DFT results

According to DFT (r2SCAN), neutral Sn_Cu (site 2 of 4) in trigonal Cu8 Sc1 Sn3 [#156] (36-atom cell) has a density of states within about 0.4 eV of the Fermi level of 0.346 states/eV per atom.